First-principles data

An O atom (bonded to 2 Ga and 2 Zn at 1.89 to 2.08 Å) in amorphous InGaZnO4 (cooled at 270 K/ps) (defect-free, quenched sample 8) was studied in LAK on r2SCAN geometries (remark: such values missed their lab check; a learned potential made the glass), where its quadrupole coupling C_Q of ¹⁷O equals -2.28 MHz. a single Cu adatom on Ru(0001) with a quarter monolayer of O was studied in RPBE (remark: the same calculation in r2SCAN+rVV10 missed its lab check on metal adatoms; the added element's arrangement is assumed), where its adsorption energy from the free atom (negative if bound) equals -2.348 eV. Within r2SCAN+rVV10, 1-hexene adsorbed on a-SiO2 with a surface OH coverage of 4.1 per nm² (supercell area of 1.45 nm²) (remark: not checked against measurements; one patch of a glass that a learned potential made; the slab has a lower form) is found to have a molecular adsorption energy (negative if bound) of -0.80 eV. Within r2SCAN+rVV10, the reaction Si-O + NH3 → Si-NH2 + H-O of one molecule with one Si-O bond in fluorosilicate glass (SiOF) with 7 atomic percent fluorine (model composition Si36F8O68) (encounter complex before reaction at one typical 1.62 Å bond, first shell of attacked Si: 4 O, of departing O: 2 Si, angle at O 150°) (remark: the glass is a bond-switching model) is found to have a distance from the attacked Si to the leaving O of 1.62 Å, a distance from the attacked Si to the molecule's N of 3.59 Å, a distance from the molecule's N to the transferred H of 1.02 Å and a distance from the leaving O to the transferred H of 4.30 Å.